Relaxed structures from a DFT study of randomly placed In atoms on Mo sites in Mo (Im-3m); 12.0 per 100 lattice sites

They can include metastable forms, forms that only their symmetry keeps from distorting, and reference structures, such as a clean host or a free molecule. Many lattices were held, and may come from another functional. Learned potentials proposed many of the starting structures, and made any amorphous part.

A periodic cell (24 In and 176 Mo atoms), relaxed in PBEsol with the lattice free:
200
Lattice="-3.1628 -6.3151 -12.6289 3.1562 -12.6152 6.3088 -14.2157 -1.5798 4.7322" pbc="T T T"
Mo -3.238 -6.372 -12.538
Mo -4.772 -7.886 -11.068
Mo -3.232 -9.483 -9.501
Mo -6.356 -6.298 -9.463
Mo -6.333 -9.445 -9.442
Mo -3.311 -6.305 -9.428
Mo -1.621 -10.987 -7.951
In -1.662 -14.228 -7.915
Mo -7.781 -11.021 -7.888
Mo -4.749 -11.043 -7.876
Mo -14.119 -7.97 -7.871
Mo -4.733 -7.91 -7.913
In -1.634 -7.882 -7.878
Mo -11.093 -7.821 -7.922
Mo -7.84 -7.82 -7.933
Mo -4.775 -4.755 -7.889
Mo -9.517 -12.613 -6.351
Mo -6.381 -15.811 -6.268
In -12.606 -12.582 -6.345
Mo -6.358 -12.568 -6.274
Mo -12.585 -9.478 -6.316
In -9.454 -9.454 -6.326
Mo -3.266 -9.489 -6.278
Mo -15.792 -9.437 -6.277
Mo -6.367 -9.45 -6.295
Mo -12.634 -6.33 -6.324
Mo -9.49 -6.339 -6.317
Mo -6.337 -6.311 -6.327
Mo -3.211 -15.858 -6.217
Mo -3.229 -12.545 -6.231
Mo -3.238 -6.235 -6.246
Mo -1.678 -14.273 -4.75
Mo -14.244 -11.021 -4.753
Mo -1.706 -11.043 -4.751
Mo -4.789 -7.933 -4.793
Mo -7.869 -4.789 -4.789
Mo -4.799 -4.724 -4.784
Mo -1.597 -4.634 -4.774
Mo -7.746 -17.407 -4.691
Mo -4.705 -17.358 -4.715
Mo -1.573 -17.363 -4.706
Mo -14.215 -14.201 -4.713
Mo -4.755 -14.203 -4.737
Mo -11.048 -14.117 -4.666
Mo -7.799 -14.095 -4.709
Mo -7.862 -11.062 -4.681
Mo -4.768 -11.05 -4.721
Mo -1.573 -8.01 -4.748
Mo -14.095 -7.897 -4.717
Mo -11.073 -7.842 -4.714
Mo -7.866 -7.85 -4.68
Mo -11.037 -11.01 -4.635
Mo -9.492 -18.926 -3.181
Mo -6.323 -18.937 -3.171
Mo -12.565 -15.857 -3.2
Mo -12.583 -12.617 -3.234
In 0.004 -12.649 -3.171
Mo -0.107 -9.602 -3.151
Mo -12.582 -9.513 -3.182
Mo -3.207 -9.45 -3.167
Mo -9.456 -9.449 -3.191
Mo -15.852 -6.282 -3.24
Mo -12.561 -6.262 -3.187
Mo -6.298 -6.307 -3.164
In -3.149 -6.32 -3.162
Mo -6.366 -3.158 -3.161
Mo -3.243 -3.224 -3.194
In -9.441 -15.787 -3.137
Mo -6.331 -15.775 -3.123
Mo -3.21 -15.788 -3.133
Mo -0.09 -15.71 -3.102
Mo -9.443 -12.636 -3.141
Mo -6.3 -12.617 -3.143
Mo -3.197 -12.609 -3.125
Mo -6.33 -9.475 -3.142
Mo -9.427 -6.295 -3.138
Mo -10.987 -7.872 -1.65
Mo -4.736 -17.336 -1.585
Mo -1.692 -14.285 -1.582
In -14.176 -14.207 -1.581
Mo -4.754 -14.203 -1.617
Mo -14.25 -11.198 -1.604
Mo -10.983 -11.081 -1.613
Mo -4.757 -11.072 -1.594
Mo -7.886 -11.037 -1.572
Mo -1.691 -11.001 -1.609
Mo -4.825 -7.979 -1.593
Mo -1.457 -7.954 -1.557
Mo -7.906 -7.895 -1.596
In -14.212 -7.812 -1.593
Mo -11.09 -4.776 -1.551
Mo -7.865 -4.809 -1.57
Mo -14.214 -4.734 -1.574
Mo -4.842 -4.659 -1.596
Mo -1.47 -4.63 -1.576
In -1.621 -1.59 -1.596
Mo -10.979 -17.35 -1.477
Mo -7.823 -17.383 -1.534
Mo -14.297 -17.319 -1.492
Mo -11.092 -14.162 -1.533
Mo -7.839 -14.14 -1.537
Mo -9.455 -9.473 -0.069
Mo -12.519 -15.88 0.013
Mo -9.429 -15.771 -0.027
Mo -6.289 -15.788 0.009
Mo -3.169 -15.797 -0.021
Mo -0.022 -15.735 -0.013
Mo -9.435 -12.618 -0.004
Mo -6.314 -12.612 -0.019
Mo -3.186 -12.616 0.021
In 0.013 -12.619 -0.017
Mo -12.511 -12.542 -0.033
Mo -0.048 -9.556 0.022
In -12.657 -9.535 -0.026
Mo -6.334 -9.49 -0.012
Mo -3.184 -9.442 -0.031
Mo -12.577 -6.251 0.035
Mo -9.444 -6.299 0.018
Mo -6.3 -6.326 0.008
In -3.167 -6.298 0.001
Mo -0.094 -6.284 0.016
Mo 0.016 -3.191 0.049
Mo -9.468 -3.141 -0.043
Mo -6.332 -3.143 0.003
In -12.647 -18.957 0.063
Mo -3.223 -3.19 0.063
Mo -4.752 -14.203 1.436
Mo -7.921 -17.384 1.528
Mo -7.946 -14.16 1.531
Mo -4.787 -11.038 1.501
Mo -1.6 -10.965 1.53
Mo -7.879 -7.982 1.46
Mo -11.061 -7.856 1.452
Mo -14.353 -7.808 1.539
Mo -11.117 -4.685 1.519
Mo -7.91 -4.635 1.462
Mo -11.002 -17.328 1.639
Mo -1.564 -14.303 1.557
Mo -11.066 -14.234 1.563
Mo 1.636 -14.226 1.615
Mo -10.938 -11.134 1.56
Mo -7.87 -11.063 1.554
Mo -4.742 -7.997 1.57
Mo -1.53 -7.906 1.625
Mo -14.164 -4.753 1.554
Mo -1.527 -4.674 1.625
Mo -4.75 -4.611 1.565
Mo -4.739 -1.55 1.594
Mo -7.842 -1.605 1.652
Mo -9.427 -15.762 3.126
In -6.312 -15.757 3.149
In -3.145 -12.654 3.138
Mo -12.539 -12.598 3.079
Mo -9.421 -12.643 3.111
Mo -0.101 -12.623 3.091
Mo -0.045 -9.579 3.087
In -12.682 -9.459 3.099
Mo -3.215 -9.542 3.099
Mo -9.436 -9.39 3.082
In -9.525 -6.31 3.11
In -6.304 -6.296 3.15
Mo -3.236 -6.273 3.087
Mo -0.04 -6.207 3.082
Mo -9.503 -3.166 3.129
Mo -12.517 -15.855 3.165
Mo -6.276 -12.626 3.152
Mo -6.316 -9.456 3.176
Mo -12.598 -6.308 3.175
Mo -12.684 -3.134 3.163
Mo -6.316 -3.148 3.183
Mo -7.993 -11.048 4.617
Mo -11.095 -14.219 4.705
Mo -8.027 -14.209 4.723
Mo -4.702 -10.992 4.661
Mo -7.935 -7.974 4.655
In -1.622 -7.893 4.714
Mo -11.172 -4.642 4.717
Mo -7.944 -4.594 4.658
Mo -4.642 -14.286 4.806
Mo -1.493 -14.207 4.8
In -11.004 -11.035 4.771
Mo -1.522 -10.996 4.765
Mo 1.623 -11.047 4.764
Mo -11.16 -7.931 4.81
Mo -4.595 -7.847 4.759
Mo -9.474 -15.758 6.283
In -6.318 -12.635 6.3
Mo -3.178 -12.628 6.311
Mo -9.388 -9.391 6.332
In -6.29 -9.424 6.304
Mo -12.6 -6.28 6.314
Mo -9.401 -12.653 6.376
Mo -12.606 -12.614 6.391
Mo -0.078 -12.599 6.36
Mo -12.654 -9.408 6.376
Mo -11.084 -14.216 7.786
Mo -11.1 -11.045 7.8
Mo -7.885 -14.302 7.92
Mo -7.988 -10.997 7.868
In -9.507 -12.633 9.496

A periodic cell (24 In and 176 Mo atoms), relaxed in PBEsol with the lattice free:
200
Lattice="0.0069 -6.31 -12.619 -12.6411 -6.3056 3.1595 -6.3275 12.629 -6.3107" pbc="T T T"
In -7.867 4.706 -17.362
Mo -15.791 0.01 -15.768
Mo -6.233 3.102 -15.755
Mo -12.66 3.161 -15.774
Mo -12.671 0.03 -15.702
Mo -9.448 0.049 -15.742
Mo -9.509 3.126 -15.706
Mo -6.279 6.346 -15.733
Mo -7.893 4.717 -14.33
Mo -11.07 -1.583 -14.206
Mo -17.43 -1.534 -14.243
Mo -14.201 -1.529 -14.232
Mo -7.939 -1.524 -14.154
Mo -4.697 -1.529 -14.162
Mo -17.404 1.541 -14.157
Mo -11.103 1.548 -14.225
Mo -7.847 1.535 -14.206
Mo -4.774 1.54 -14.185
Mo -11.108 4.785 -14.222
Mo -14.195 1.548 -14.141
Mo -3.107 -3.148 -12.659
Mo -3.195 -0.043 -12.659
Mo -12.682 -6.25 -12.585
Mo -9.438 -6.257 -12.589
In -6.263 -6.276 -12.63
In -15.79 -3.153 -12.628
Mo -12.69 -3.128 -12.621
Mo -9.534 -3.122 -12.591
Mo -6.322 -3.147 -12.637
Mo -15.787 -0.022 -12.626
Mo -12.642 0.006 -12.608
Mo -9.477 0.044 -12.634
Mo -6.314 0.019 -12.626
Mo -12.632 3.147 -12.643
Mo -15.787 3.151 -12.645
In -9.476 3.172 -12.62
Mo -6.366 3.195 -12.609
Mo -9.413 6.206 -12.561
In -6.345 6.321 -12.613
Mo -11.112 -4.743 -11.09
Mo -7.991 -4.743 -11.083
Mo -1.536 -4.732 -11.069
Mo -11.097 -1.53 -11.115
Mo -7.943 -1.484 -11.119
Mo -4.719 -1.513 -11.097
Mo -17.353 1.633 -11.072
Mo -14.237 1.584 -11.055
Mo -4.716 1.591 -11.071
Mo -14.242 -7.892 -11.021
Mo -4.633 -7.931 -11.002
Mo -11.162 -7.812 -11.031
Mo -7.813 -7.848 -10.955
Mo -14.196 -4.775 -10.993
Mo -4.601 -4.706 -11.029
Mo -17.372 -1.551 -11.04
Mo -1.586 -1.588 -11.047
Mo -14.177 -1.516 -10.998
Mo -11.118 1.539 -11.013
Mo -7.835 1.553 -11.017
Mo -14.266 4.706 -11.022
Mo -4.685 4.706 -10.989
Mo -11.111 4.751 -10.973
Mo -7.921 7.937 -10.98
Mo -7.87 4.723 -10.94
Mo -15.917 -3.153 -9.573
Mo -3.1 -3.2 -9.625
Mo -12.527 -3.144 -9.558
Mo -12.669 3.071 -9.571
Mo -12.631 6.394 -9.559
Mo -12.612 -9.462 -9.457
Mo -12.627 -6.37 -9.515
Mo -6.36 -6.352 -9.54
Mo -3.136 -6.324 -9.496
In -6.376 -3.14 -9.509
Mo -15.882 0.049 -9.513
Mo -12.628 0.044 -9.508
Mo -9.521 -0.014 -9.473
Mo -3.24 0.048 -9.518
Mo -6.375 0.055 -9.519
Mo -15.827 3.128 -9.51
Mo -9.443 3.11 -9.531
Mo -6.289 6.326 -9.471
Mo -9.426 6.357 -9.459
Mo -6.336 9.481 -9.459
In -9.492 -9.472 -9.448
Mo -9.505 -6.322 -9.44
In -9.535 -3.139 -9.443
Mo -18.9 3.113 -9.422
Mo -6.316 3.167 -9.446
Mo -3.244 3.184 -9.377
Mo -4.706 1.669 -7.953
Mo -11.122 -4.787 -7.852
In -4.672 -4.791 -7.851
In -14.209 -4.703 -7.902
Mo -1.602 -4.66 -7.93
In -14.244 -1.567 -7.914
In -1.566 -1.579 -7.89
Mo -11.159 -1.499 -7.863
Mo -7.998 -1.473 -7.855
Mo -14.243 1.59 -7.896
Mo -11.071 1.611 -7.893
Mo -7.936 1.646 -7.918
Mo -17.349 4.723 -7.872
In -14.23 4.743 -7.878
In -11.103 4.692 -7.932
Mo -7.835 4.715 -7.914
Mo -4.747 4.762 -7.875
Mo -11.002 7.88 -7.919
Mo -7.8 7.943 -7.92
Mo -11.102 -7.869 -7.835
Mo -7.869 -7.878 -7.815
Mo -7.924 -4.834 -7.843
In -4.702 -1.572 -7.83
Mo -17.346 1.622 -7.83
Mo -12.592 -9.5 -6.356
Mo -9.543 -3.199 -6.389
Mo -9.541 0.058 -6.368
Mo -6.264 9.439 -6.361
Mo -6.351 -6.385 -6.309
Mo -12.556 -6.313 -6.309
Mo -9.464 -6.344 -6.312
Mo -12.611 0.023 -6.268
Mo -15.823 0.052 -6.252
In -6.303 0.115 -6.275
Mo -12.712 3.02 -6.261
Mo -9.388 3.093 -6.334
Mo -6.261 3.171 -6.295
Mo -3.127 3.198 -6.298
Mo -6.328 6.318 -6.314
Mo -15.852 6.362 -6.26
In -9.41 6.365 -6.308
Mo -9.51 9.42 -6.332
Mo -6.377 -3.266 -6.22
Mo -3.088 -3.198 -6.158
Mo -12.594 -3.118 -6.208
Mo -3.12 0.12 -6.205
Mo -15.873 3.157 -6.247
Mo -12.679 6.465 -6.238
Mo -11.094 -4.8 -4.78
Mo -7.902 -4.839 -4.81
Mo -4.693 -4.782 -4.795
Mo -11.129 -1.507 -4.771
Mo -4.674 4.78 -4.778
Mo -4.762 7.847 -4.79
Mo -11.082 -7.909 -4.718
Mo -14.214 -4.741 -4.736
Mo -14.25 -1.556 -4.747
Mo -4.604 -1.558 -4.708
Mo -1.526 -1.571 -4.726
In -7.961 -1.518 -4.739
Mo -17.355 1.591 -4.723
Mo -14.255 1.579 -4.728
Mo -11.127 1.637 -4.71
Mo -8.043 1.623 -4.736
Mo -4.602 1.623 -4.747
Mo -1.58 1.584 -4.725
Mo -17.363 4.712 -4.733
Mo -14.222 4.711 -4.732
In -11.107 4.702 -4.691
Mo -7.89 4.781 -4.71
Mo -14.13 7.806 -4.692
Mo -11.084 7.94 -4.709
Mo -7.845 7.973 -4.674
Mo -9.529 -6.308 -3.206
In -9.533 -3.259 -3.161
Mo -12.688 -3.196 -3.178
Mo -12.713 0.045 -3.189
Mo -9.539 0.13 -3.163
Mo -3.161 3.181 -3.162
Mo -3.167 6.32 -3.158
Mo -12.611 -6.294 -3.078
In -6.295 -3.167 -3.124
Mo -3.158 -3.144 -3.129
Mo -15.827 0.007 -3.148
Mo -3.097 -0.004 -3.134
Mo -6.253 0.074 -3.065
Mo -12.693 3.124 -3.088
In -6.307 3.142 -3.145
Mo -15.801 3.16 -3.129
Mo -9.436 3.179 -3.084
Mo -6.316 6.265 -3.141
Mo -11.176 -4.833 -1.557
Mo -14.2 -1.579 -1.589
Mo -4.617 -1.581 -1.574
Mo -1.534 -1.569 -1.583
In -11.121 -1.538 -1.566
Mo -7.972 -1.423 -1.634
Mo -14.202 1.544 -1.608
Mo -11.103 1.59 -1.559
Mo -8.026 1.634 -1.553
Mo -4.606 1.608 -1.582
Mo -1.575 1.585 -1.591
Mo -7.865 -4.881 -1.517
Mo -12.641 -6.335 0.014
Mo -12.724 -3.186 0.045
Mo -6.332 -3.076 -0.027
Mo -3.174 0.024 -0.038
In -9.431 -3.184 0.053
Mo -11.145 -4.833 1.6
Mo -12.608 -6.275 3.116

A periodic cell (24 In and 176 Mo atoms), relaxed in PBEsol with the lattice free:
200
Lattice="-0.0033 12.6312 6.3113 0.0032 6.3216 -12.6345 -15.7779 0.0017 0.0048" pbc="T T T"
In -12.594 6.327 -12.619
Mo -3.107 6.352 -12.569
Mo -4.62 7.834 -11.025
In -14.222 7.949 -11.036
Mo -10.977 7.924 -10.974
In -7.974 7.85 -11.048
Mo -1.54 7.905 -11.043
Mo -12.637 6.254 -9.451
Mo -3.138 6.314 -9.451
Mo -3.115 9.42 -9.52
Mo -12.632 9.581 -9.473
Mo -9.464 9.604 -9.469
In -9.509 12.635 -9.464
Mo -9.465 6.235 -9.443
Mo -6.263 6.278 -9.415
Mo -0.043 6.318 -9.447
In -6.337 9.5 -9.444
Mo -0.052 9.524 -9.434
Mo -7.864 4.72 -7.872
Mo -4.737 4.747 -7.897
Mo -14.148 4.791 -7.909
Mo -11.032 4.753 -7.865
Mo -1.62 4.782 -7.927
Mo -14.158 7.886 -7.917
In -11.039 7.905 -7.888
Mo -1.553 7.915 -7.876
Mo -11.063 10.925 -7.912
Mo -14.253 10.996 -7.933
In -4.705 11.137 -7.871
Mo -1.615 11.073 -7.907
Mo -4.793 14.15 -7.946
Mo -14.222 14.198 -7.9
In -1.599 14.152 -7.918
Mo -11.065 14.334 -7.881
Mo -7.96 7.832 -7.832
Mo -4.694 7.858 -7.85
In -7.848 14.244 -7.849
Mo -7.886 11.08 -7.725
Mo -15.744 6.266 -6.358
Mo -15.723 9.48 -6.359
In -12.603 12.569 -6.354
Mo -12.62 15.917 -6.432
Mo -9.449 3.19 -6.26
Mo -6.343 3.213 -6.342
Mo -12.654 6.301 -6.254
Mo -6.318 6.314 -6.303
Mo -3.201 6.282 -6.335
Mo -6.327 9.428 -6.268
Mo -12.658 9.499 -6.257
Mo -3.151 9.463 -6.328
Mo -15.759 12.517 -6.339
Mo -9.493 12.534 -6.312
Mo -9.457 15.899 -6.299
Mo -0.024 15.897 -6.324
Mo -12.686 3.196 -6.249
Mo -9.426 6.277 -6.241
Mo -9.416 9.467 -6.225
Mo -6.321 12.619 -6.17
Mo -3.142 12.632 -6.151
Mo -6.278 15.811 -6.176
In -3.143 15.758 -6.237
Mo -4.777 4.677 -4.781
Mo -1.543 4.755 -4.756
Mo -11.057 7.878 -4.75
Mo -4.806 7.907 -4.779
Mo -11.027 4.728 -4.716
Mo -14.13 4.766 -4.692
Mo -7.902 4.763 -4.746
Mo -14.211 7.897 -4.742
Mo -7.906 7.894 -4.716
In -1.53 7.909 -4.744
Mo -14.234 11.007 -4.685
Mo -10.987 10.976 -4.696
Mo -7.874 11.043 -4.672
Mo -4.738 11.05 -4.749
Mo -1.581 10.998 -4.734
Mo -1.506 14.137 -4.679
In -14.248 14.248 -4.712
In -11.005 14.245 -4.69
Mo -7.908 14.234 -4.741
Mo -14.239 17.322 -4.676
Mo -11.011 17.308 -4.706
Mo -7.892 17.4 -4.706
Mo -4.78 17.397 -4.662
Mo -1.558 17.422 -4.69
Mo -4.766 14.175 -4.638
Mo -15.753 3.135 -3.187
Mo -12.612 3.176 -3.165
Mo -9.512 3.181 -3.169
Mo -6.369 6.276 -3.224
In -3.148 6.296 -3.164
Mo -6.385 9.532 -3.187
Mo -3.173 15.808 -3.168
Mo -6.392 3.185 -3.089
Mo -3.097 3.245 -3.137
Mo -15.707 6.264 -3.119
Mo -12.617 6.311 -3.144
Mo -9.483 6.311 -3.139
Mo -12.605 9.406 -3.13
Mo -9.48 9.435 -3.143
Mo -15.693 9.497 -3.115
Mo -3.138 9.61 -3.148
Mo -12.67 12.449 -3.106
Mo -9.358 12.526 -3.13
Mo -0.052 12.585 -3.112
Mo -6.29 12.652 -3.124
Mo -3.169 12.664 -3.126
Mo -6.295 15.787 -3.119
Mo -12.668 15.905 -3.124
Mo -9.351 15.87 -3.126
Mo -0.057 15.854 -3.083
Mo -8.026 1.543 -1.568
Mo -14.242 1.644 -1.614
Mo -11.051 1.635 -1.645
Mo -4.593 1.586 -1.585
Mo -1.553 1.615 -1.579
Mo -4.735 4.738 -1.592
Mo -14.175 4.765 -1.576
Mo -11.059 4.753 -1.6
Mo -7.955 4.764 -1.648
Mo -14.146 7.889 -1.589
Mo -11.036 7.902 -1.603
Mo -7.893 7.901 -1.589
In -4.798 7.913 -1.603
Mo -1.41 7.882 -1.577
Mo -14.181 11.023 -1.577
Mo -11.045 11.043 -1.556
Mo -7.911 11.047 -1.581
Mo -4.781 11.115 -1.638
Mo -1.524 11.109 -1.626
Mo -14.138 14.154 -1.628
In -11.056 14.214 -1.57
Mo -7.918 14.199 -1.593
Mo -4.756 14.239 -1.552
Mo -1.619 14.168 -1.609
Mo -1.513 4.699 -1.547
Mo -12.585 3.213 -0.073
Mo -9.505 3.212 -0.064
Mo -3.08 15.814 -0.069
In -6.297 3.134 -0.046
Mo -3.16 3.141 -0.018
Mo -0.054 3.21 -0.049
Mo -3.111 6.248 -0.024
Mo -15.74 6.319 -0.012
Mo -12.628 6.327 -0.005
Mo -9.51 6.334 0.011
Mo -6.363 6.266 -0.035
Mo -15.752 9.513 0.018
Mo -12.624 9.465 -0.016
Mo -9.489 9.473 -0.026
Mo -6.388 9.509 0.017
In -3.098 9.491 -0.027
Mo -9.459 12.579 0.044
Mo -6.378 12.627 -0.047
Mo -3.114 12.59 -0.05
Mo -15.76 12.683 -0.003
In -15.749 15.779 -0.032
Mo -12.646 12.58 0.056
Mo -11.124 4.734 1.523
Mo -7.974 4.784 1.476
Mo -14.155 7.834 1.529
Mo -1.56 7.769 1.543
Mo -11.089 7.944 1.523
Mo -7.885 7.945 1.513
Mo -4.794 7.884 1.547
Mo -7.938 11.044 1.541
Mo -14.133 11.098 1.531
Mo -1.521 11.173 1.521
Mo -11.055 14.198 1.542
Mo -7.96 14.288 1.531
In -4.709 14.258 1.546
Mo -14.216 4.71 1.564
Mo -1.563 4.715 1.569
Mo -4.646 4.79 1.569
Mo -11.048 11.046 1.57
Mo -4.731 11.09 1.559
Mo -14.168 14.185 1.61
Mo -1.611 14.214 1.615
Mo -3.163 9.458 2.935
Mo -6.313 6.335 3.021
Mo -3.143 6.286 3.02
Mo -6.335 9.458 3.039
Mo -15.709 6.27 3.09
Mo -12.673 9.5 3.106
Mo -9.537 9.514 3.097
In -0.009 9.491 3.096
Mo -15.752 12.641 3.138
Mo -9.472 12.646 3.143
Mo -12.595 6.341 3.154
Mo -12.605 12.655 3.165
In -6.376 12.671 3.165
Mo -3.062 12.696 3.157
In -4.698 11.008 4.702
Mo -14.203 11.079 4.71
Mo -11.02 11.062 4.665
Mo -1.571 11.18 4.741
Mo -7.92 10.974 4.787
Mo -0.043 12.645 6.225
Mo -9.577 12.605 6.277
Mo -6.328 12.636 6.29
